r2SCAN+rVV10 gives a surface Zr atom (bonded to 6 O, and to O of the adsorbate; 1.1 Å below the adsorbate-free surface's top heavy atom) beside the adsorbed product of the step O-Hf(NMe2)3* + H2O → O-Hf(NMe2)2(OH)* + HNMe2 (earlier: Hf(NMe2)4 binds at O-H and loses NMe2 as HNMe2) on ZrO2(001) (monoclinic, hydroxylated, bridging OH at 7.5 nm⁻²) (adsorbed at a surface density of 0.93 × 10¹⁴ per cm²) (remark: the product may have lower forms) a minimum Zr–O bond length of 2.02 angstrom, a d_max(Zr–O) of 2.33 angstrom and a substrate–adsorbate bond distance d(Zr–O) of 2.25 angstrom.